Calculated properties

Within r²SCAN, BaCaMgZn (space group F-43m) is found to have a Ba 5d contribution to N(E_F) in states per eV per Ba atom of 1.44, a Ca 3d contribution to N(E_F) in states per eV per Ca atom of 0.51 and a Zn 3d contribution to N(E_F) in states per eV per Zn atom of 0.005.
MnBr2·2H2O (space group C2/m) was studied in r2SCAN+U+rVV10, where its paramagnetic Curie–Weiss temperature equals -15 K.